five-coordinate site of α-AlF3(01-12), ligand transfer F* + Zn(CH3)2 → CH3* + ZnF(CH3), which hands CH3 to a top Al atom (originally bonded to 5 F), 1.92 nm² surface cell | ωB97M-V//r2SCAN+rVV10 (remark: r2SCAN+rVV10 missed its lab check on barriers; no saddle was found) | barrier height measured from the adsorbed state 2.75 eV
theta-aluminum oxide, Mg_Al-V_O complex, charge 0, spin 1/2, on the O site with 3 Al at a mean 1.83 Å and the Al site with 6 O at a mean 1.93 Å, about C1 symmetry, nucleus: O with 3 Al at 1.74 to 1.89 Å, 1.74 Å from the atom with the most spin, the higher in isotropic coupling's size of 2 such | PBEsol on HSE06 geometries (remark: this charge is never the stable one) | isotropic hyperfine interaction with the oxygen-17 nucleus -30.9 MHz | axial component of the ¹⁷O hyperfine tensor, (A∥ − A_iso)/2 -6.34 MHz | nuclear quadrupole coupling constant of ¹⁷O 3.79 MHz | net spin within the atom's Voronoi cell 0.042 electrons
Y- and Ta-codoped o-HfO2 (Pca2₁), Y at 6.25% and Ta at 6.25% of the cation sublattice, ε = -2% (biaxial), (001) film, Hf28Y2Ta2O64 SQS supercell, uniform P reversal along the tetragonal-mediated path | DFT-PBEsol (remark: not checked against measurements) | ferroelectric switching barrier 87.8 meV per formula unit | energy of the polarization-reversed state with respect to the starting state, for a fixed dopant arrangement -3.7 meV per formula unit | switched charge density along c divided by two (P_s) 59.6 μC/cm2
a-GaZnO (Ga:Zn = 1:2), O atom (bonded to 3 Ga and 1 Zn at 1.87 to 2.23 Å), sample 6, generated by quenching, no defect introduced | LAK on r2SCAN geometries (remark: such values missed their lab check; a learned potential made the glass) | ¹⁷O QCC (C_Q) 3.38 MHz
(001)-(2×1) surface of Ge, clean away from the reaction site, reaction Cl* + H* → HCl(g) (recombinative desorption) at facing atoms of two dimer rows (Ge-Cl and Sn-H), 2.56 nm² surface cell | transition-state theory on RPBE//r2SCAN+rVV10 (remark: r2SCAN+rVV10 missed its lab check on barriers) | log10(k/s⁻¹) at 300 °C 5.6 | log10(k/s⁻¹) at 400 °C 6.7 | log10(k/s⁻¹) at 500 °C 7.5
a-InGaZnO (In:Ga:Zn = 1:2:1), Ga atom (bonded to 5 O; 3.97 Å from the defect) at an O vacancy (charge 0; the missing O was bonded to 1 In and 2 Ga; nearest metals Ga at 1.5 Å, Ga at 1.6 Å, In at 2.3 Å, Zn at 2.9 Å and Zn at 2.9 Å) | LAK on r2SCAN geometries (remark: such values missed their lab check; a learned potential made the glass) | nuclear quadrupole coupling constant C_Q of ⁷¹Ga 10.5 MHz
amorphous In-Ga-Zn oxide (In:Ga:Zn = 3:2:1), O atom (bonded to 3 In; to 4 In without the defect; 2.34 Å from the defect) at an O vacancy holding one H (charge -1; as H on metal; the missing O was bonded to 2 In, 1 Ga and 1 Zn; nearest metals Zn at 1.8 Å, Ga at 2.0 Å, In at 2.2 Å, In at 2.6 Å and In at 3.3 Å) | DFT-r2SCAN (remark: not checked against measurements; a learned potential made the glass; it may ionize in a larger cell; metals trap two of the electrons, and in HSE06 such forms are almost never as stable as charge +1; includes a lasting rearrangement of the glass; without the cell's charged background, about 0.2 eV higher per unit of positive charge; with the core hole its sign may differ) | initial-state oxygen 1s core-electron binding energy minus its mean value in the film without defects 0.15 eV | initial-state oxygen 1s core-electron binding energy minus that of the same atom without the defect 0.39 eV
wet-etch step in which H3PO4 cleaves the Si-O bond of Si(CF3)(OH)2-OSiH3, a cluster representing a low-κ film or a silane monolayer, in aqueous solution, microsolvated by 3 extra waters, 1 mol/L etchant, associative route | LC-ωPBE-D3(BJ)/SMD//B3LYP-D4 (remark: this method missed its lab check; the change with temperature is unreliable) | common logarithm of the transition-state theory (TST) rate per bond per second in 1 molar etchant at 80 °C 3.4 | common logarithm of the transition-state theory (TST) rate per bond per second in 1 molar etchant at 160 °C 3.0
dissociation of adsorbed TiCl4 into TiCl3* and Cl* on Al-terminated Al3Ti(110) bearing 5.7 C2H5 per nm², surface cell area 1.4 nm² | harmonic transition-state theory on RPBE//rev-vdW-DF2 (remark: the program warned about an electronic state; the layer rearranges into a higher form than its reference, and a lower one may exist; only an estimate, as no saddle converged; may be too fast, as any rise to the separated fragments isn't counted) | log10 of the reactive sticking coefficient at 300 °C, neglecting site blocking by the layer -22.8
clean (110) surface of molybdenum, Cl atom (in Cl3OW; bonded to W, and to 3 Mo of the surface) of reacted WOCl4 (split into Cl3OW (on Mo) and Cl (on Mo)), coverage 0.89 × 10¹⁴ cm⁻² | r2SCAN+rVV10 (remark: other products may be lower) | r(Cl-W) 2.79 Å | shortest Cl–Mo bond length to the surface 2.53 Å | longest Cl–Mo bond length to the surface 2.64 Å | height above the topmost non-hydrogen atom of the adsorbate-free surface 2.0 Å
α-gallium(III) nitride, Li_Ga-Si_Ga complex, charge 0, spin 1/2, about Cs symmetry, nucleus: N with 4 Ga at 1.95 Å, 3.0 Å from the atom with the most spin | DFT-HSE06 | net p-electron spin within the atom's projector augmented-wave sphere 0.033 electrons
nonpolar Pbcn phase of Hf0.5Zr0.5O2 with 3.12% cation-site La and 1.56% anion-site H substitution, zero pressure, one Zr16Hf15LaO63H SQS | HSE06 on r2SCAN+rVV10 geometries (remark: not checked against measurements) | top of the occupied states relative to that of the polar Pca2_1 phase, anion-aligned -0.26 eV | conduction band edge relative to that of the polar Pca21 phase, with levels aligned at the anions 0.15 eV
hydrogen interstitial in a-SnO2 | DFT-r2SCAN (remark: a learned potential made the glass; not checked against measurements) | site-to-site spread (SD) of the lowest single-hop O–O proton transfer barrier, q = +1 0.31 eV
dissociation of adsorbed SiCl2 into adsorbed SiCl and Cl on Co/Si-terminated CoSi(100) with 10.2 preadsorbed O atoms per nm², surface cell area 1.17 nm² | r2SCAN+rVV10//rev-vdW-DF2 (remark: not checked against measurements; the surface itself rearranges; the energy of spin polarization is rev-vdW-DF2's; the layer rearranges into a lower form than its reference; an adsorbed state may be short-lived; may include a further rebuilding of the surface; the slab's lower magnetic state isn't used) | reaction energy for separately adsorbed reactants and products -0.08 eV
monoclinic hafnia, Ca_Hf-Ta_Hf complex, charge 0, spin 1/2, about C1 symmetry, nucleus: Ca with 7 O at 2.25 to 2.37 Å, part of the defect, 2.35 Å from the atom with the most spin | PBEsol on HSE06 geometries (remark: this charge is never the stable one; the isotropic part lacks core polarization) | ⁴³Ca Fermi contact coupling -7.04 MHz | anisotropic ⁴³Ca hyperfine constant b (A∥ = a + 2b) -2.49 MHz
the reaction SiCl3N(CH3)2* → SiCl2N(CH3)2* + Cl* on Ni/Si-terminated NiSi(010) (axes b < a < c) | r2SCAN+rVV10//rev-vdW-DF2 (remark: the same calculation in rev-vdW-DF2 missed its lab check) | E_a from the adsorbed reactant 0.07 eV | E_a,app (from the gas-phase reactant) -0.70 eV
cubic yttria, N_O-Si_Y complex, charge +2, on the Y site with 6 O at 2.25 to 2.33 Å, atom: N with 1 O at 1.60 Å, 1 Si at 1.74 Å and 2 Y at 2.41 to 3.05 Å, part of the defect | DFT-r2SCAN | net Bader charge on N in the ground state -1.27 e
monoclinic zirconium dioxide in P21/c, Ga_Zr-N_O complex, charge +4, at a 3-fold site of O, C1 symmetry, local vibrational mode: the 2nd highest of 3, mainly a stretch of O-N | PBEsol at r2SCAN's lattice (remark: its lab check passed, but had no case like this; the structure may be metastable in r2SCAN) | harmonic wavenumber ν̃ 1305 cm^-1
cubic NbC (niobium monocarbide) in Fm-3m, vacancy-assisted Rh migration, C-site species + V_C pair, chemical-potential range cut off by elemental precipitation or spontaneous vacancies, stability against other compounds not imposed | optB86b-vdW on r2SCAN geometries (remark: the same calculation in r2SCAN missed its lab check; diffusion in real samples may be far faster) | Nb-rich activation energy for diffusion via equilibrium vacancies 2.73 eV | C-rich activation energy for diffusion via equilibrium vacancies 2.86 eV
amorphous SiOCN with 11 at.% H (Si40O40N18C10H14 model), reaction Si-N + HBr → Si-Br + H-N of one molecule with one Si-N bond, one 1.75 Å bond taken as a low-TS, low-product site, its attacked Si bound to 2 O and 2 N and its leaving N bound to 3 Si at 125° and 126° to the bond | transition-state theory on r2SCAN+rVV10 (remark: not checked against measurements; the glass is a bond-switching model; the highest of 2 saddles; rough, as the saddle's unstable mode wasn't resolved; no tunnelling or back reaction) | log10(A/s⁻¹) at 25 °C (ZPE term included in A) 10.0 | log10 rate coefficient (s⁻¹, molecule already at the bond, 400 °C) 4.4 | decadic logarithm of the rate in s⁻¹, normalised per bond, with the dissolved molecules in equilibrium with 1 bar of gas at 400 °C 1.4 | log10(A/s⁻¹) at 400 °C (ZPE term included in A) 11.0 | log10 rate coefficient (s⁻¹, molecule already at the bond, 900 °C) 7.5 | decadic logarithm of the rate in s⁻¹, normalised per bond, with the dissolved molecules in equilibrium with 1 bar of gas at 900 °C 2.9
an extra Mn atom in hydrogenated amorphous silicon nitride (SiN:H) with 20% H, charge 0, mean over cells | DD-PBE0 on r2SCAN geometries (remark: not checked against measurements; the glass is a bond-switching model; a lower path may be missing; the guest binds to a flaw of the glass in some cells) | migration barrier over 10 Å from the lowest-energy site 2.62 eV
a-GaZnO (Ga:Zn = 1:1), Zn atom (bonded to 4 O; 2.45 Å from the defect) at interstitial H (charge -1; as a hydroxyl; nearest metals Zn at 2.5 Å, Zn at 2.6 Å, Zn at 3.0 Å, Ga at 3.0 Å and Zn at 3.2 Å) | LAK on r2SCAN geometries (remark: such values missed their lab check; a learned potential made the glass; metals trap two of the electrons) | C_Q(⁶⁷Zn) -23.6 MHz
amorphous Ga-Zn oxide (Ga:Zn = 1:5), O atom (bonded to 4 Zn at 1.95 to 2.09 Å), defect-free, quenched sample 3 | r2SCAN with semicore states (remark: such values missed their lab check; a learned potential made the glass) | ¹⁷O QCC (C_Q) 3.01 MHz
HCOOH adsorbed on Rh(100) | rev-vdW-DF2 (remark: this method missed its lab check on binding energies) | G_ads (harmonic), 10 Pa, 200 °C 0.38 eV | G_ads (harmonic), 10 Pa, 300 °C 0.62 eV | G_ads (harmonic), 10 Pa, 400 °C 0.86 eV
wurtzite Al0.67Sc0.33N with As on 2.08% of the anion sites, stress-free, one quasi-random Al32Sc16N47As cell, lowest unconstrained path found for polarization reversal in 48 formula units | DFT (LDA) (remark: not checked against measurements) | ferroelectric switching barrier 57.0 meV per formula unit
the aqueous conversion of [Ce(C3H2O4)2(H2O)4]⁻ (square antiprismatic, doublet, ligand bound by 4 carboxyl O) to [Ce(C3H2O4)2(H2O)3]⁻ (pentagonal bipyramidal, doublet, ligand bound by 4 carboxyl O), balanced by liquid water; ligand, in any protonation state: malonate | PBE0-D3(BJ)/SMD//B3LYP-D4 with no outer waters (remark: not checked against measurements) | standard Gibbs free energy change at 25 °C -0.5 kJ mol⁻¹
CH3CH2OH* → CH3CH2O* + H* step on the (0001) facet of Ru precovered with 2.9 TMM per nm², 1.02 nm² cell, tmm: trimethylenemethane | optB88-vdW//rev-vdW-DF2 (remark: the same calculation in rev-vdW-DF2 missed its lab check on clean surfaces' barriers) | E_a from the adsorbed reactant 0.80 eV | activation barrier for the back reaction starting from separately adsorbed products 1.14 eV | E_a,app (from the gas-phase reactant) 0.38 eV
bilayer of ZrSSe (S-Zr-Se from the bottom) sliding from AbC AcB to AbC BaC stacking, atomic planes listed from the bottom, A/B/C for anions and a/b/c for cations | HSE06-D3(BJ) on r2SCAN+rVV10 geometries (remark: not checked against measurements) | shift in the vacuum electrostatic potential step, Δ(V_above − V_below) -60.6 mV | switchable P_2D (half the absolute change in vertical dipole per area) 0.268 pC/m
the reaction SiH2Cl2* → SiH2Cl* + Cl* on Si-terminated NbSi2(10-12) precovered with 6.5 Br per nm², 1.53 nm² cell | harmonic transition-state theory on rev-vdW-DF2 (remark: this method missed its lab check on clean surfaces' barriers; the surface itself rearranges; an adsorbed state may be short-lived; the layer rearranges into a higher form than its reference, and a lower one may exist; only an estimate, as no saddle converged) | lg(k_fwd/s⁻¹) at 200 °C -0.6 | lg(k_fwd/s⁻¹) at 300 °C 1.4 | lg(k_fwd/s⁻¹) at 400 °C 2.7
(0001) surface of β-Si3N4 covered with NH2 (6.0 nm⁻²) and NH (6.0 nm⁻²), reaction N-H* + TiBr4 → N-TiBr3* + HBr (first ligand exchange), 1.50 nm² supercell | HSE06-D3(BJ)//r2SCAN+rVV10 | calculated HOMO–LUMO gap of the thin slab before reaction (including surface states) 4.14 eV | slab HOMO energy vs. vacuum before reaction -4.86 eV | energy of the slab's lowest unoccupied state relative to the vacuum level before reaction -0.72 eV | calculated final-state band gap E_g of the thin slab (with surface states, without any gas-phase product) 2.44 eV | vacuum-referenced highest occupied level of the reacted slab once any volatile product has desorbed -5.74 eV | E_LUMO − E_vac of the slab after reaction, with any gaseous byproduct removed -3.29 eV
HfF4(100), ligand transfer F* + In(CH3)3 → CH3* + InF(CH3)2, which hands CH3 to a top Hf atom (originally bonded to 6 F), 1.52 nm² cell | r2SCAN+rVV10 (remark: not checked against measurements) | ΔE of the deepest bound state found vs. the separated reactants -1.70 eV | reaction energy from the most strongly bound state found to the separated products 2.67 eV
rutile GeO2 (P42/mnm) containing 1.5×10²¹ cm⁻³ substitutional Cl on O sites (2.08% site fraction), periodic dopants in the neutral charge state, lattice vectors of the r2SCAN-relaxed undoped host, spin-orbit effects omitted | DFT-r2SCAN (remark: not checked against measurements) | ratio of free-electron concentration to dopant concentration 1